Task: estimate the r2SCAN meta-GGA result for Sc2CrC3 (space group Pbam).
Answer: density ρ 4.42 g/cm³

Q: What does r2SCAN+U give for Ba$_2$MnPdO$_6$ (space group R$\bar{3}$m)?
A: The density ρ is 6.61 g/cm³.

Task: estimate the r2SCAN meta-GGA result for La2MnPd3Sb4 (space group P-4m2).
Answer: density ρ 8.15 g/cm³

Task: estimate the r2SCAN meta-GGA result for Ni$_2$Pd$_5$Cu (space group I4/mmm).
Answer: density ρ 10.7 g/cm³

Task: estimate the r2SCAN+rVV10 result for Ag(O2)2F (space group C2/m).
Answer: density ρ 3.82 g/cm³

Q: What does r2SCAN+rVV10 give for SrV$_2$F$_{12}$ (space group P$\bar{4}$m2)?
A: The density ρ is 3.16 g/cm³.

Q: What does r2SCAN+rVV10 give for Ta2NbSe4S2 (space group P3m1)?
A: The density ρ is 6.98 g/cm³.

Task: estimate the r2SCAN meta-GGA result for ZnSn(SO$_4$)$_3$ (space group R3c).
Answer: density ρ 3.36 g/cm³

Q: What does r2SCAN meta-GGA give for Ba$_4$YSbO$_8$ (space group Cmmm)?
A: The density ρ is 6.17 g/cm³.

Task: estimate the r2SCAN+U result for U$_2$AmO$_6$ (space group P2).
Answer: density ρ 11.13 g/cm³

In the lab, SrSn2Se4 (orthorhombic) shows a density of 5.245 g/cm³ (X-ray density).
Task: estimate the r2SCAN+rVV10 result for SrSn$_2$Se$_4$ (space group I222).
Answer: density ρ 5.17 g/cm³

Task: estimate the r2SCAN meta-GGA result for Y$_2$(SeO$_4$)$_3$ (space group R$\bar{3}$c).
Answer: density ρ 3.06 g/cm³

Q: What does r2SCAN meta-GGA give for CuZn3W4O16 (space group P2) (remark: elastically unstable)?
A: The density ρ is 7.91 g/cm³.

Task: estimate the r2SCAN+rVV10 result for BiInSn$_2$Se$_5$ (space group Cmc2$_1$).
Answer: density ρ 6.32 g/cm³

Task: estimate the r2SCAN+rVV10 result for V$_2$MoTe$_2$Se$_4$ (space group P3m1).
Answer: density ρ 6.18 g/cm³

Q: What does r2SCAN+rVV10 give for Y$_4$C$_2$Se (space group R$\bar{3}$m) (remark: elastically unstable)?
A: The density ρ is 5.03 g/cm³.

Task: estimate the r2SCAN meta-GGA result for Mo$_2$O$_4$(P$_2$O$_7$) (space group Pnma).
Answer: density ρ 3.36 g/cm³

Task: estimate the r2SCAN+U result for ZnMnSi$_4$O$_{10}$ (space group P4/ncc).
Answer: density ρ 3.33 g/cm³

Task: estimate the r2SCAN+U result for CoV3O8 (space group P1).
Answer: density ρ 2.15 g/cm³

Task: estimate the r2SCAN meta-GGA result for La$_2$Cu$_3$Ga (space group Fmmm) (remark: elastically unstable).
Answer: density ρ 6.89 g/cm³

Task: estimate the r2SCAN meta-GGA result for Ba$_4$SrCa (space group P2/m).
Answer: density ρ 3.16 g/cm³

Task: estimate the r2SCAN meta-GGA result for LiRu$_2$O$_4$ (space group Pnma).
Answer: density ρ 6.41 g/cm³

Task: estimate the r2SCAN+rVV10 result for Ba$_3$Au$_2$P$_4$ (space group C2/m).
Answer: density ρ 6.96 g/cm³

Task: estimate the r2SCAN meta-GGA result for Sr$_2$YPt$_4$Sn$_3$ (space group P$\bar{4}$m2).
Answer: density ρ 9.71 g/cm³